RaTa2V2O11 [R-3m, No. 166] | r²SCAN | hole effective mass in the ab plane: 1.7 m0
TlOsOBr4 [C2/m, No. 12] | r2SCAN+rVV10 | interband imaginary permittivity ε″ at 3 eV: 1.1 | interband imaginary permittivity ε″ at 5 eV: 5.9
Hg2In3TiCl6 [C2/m, No. 12] | r2SCAN+U+rVV10 | magnitude of the spin contribution to the titanium magnetic moment in the presence of SOC: 0.85 μ_B | total spin magnetic moment with spin-orbit coupling: 1.00 μB per formula unit
Pd8Al2Sb [C2/m] | r²SCAN | average Bader charge of Pd: -0.56 e | average Bader charge of Al: 1.95 e | average Bader charge of Sb: 0.59 e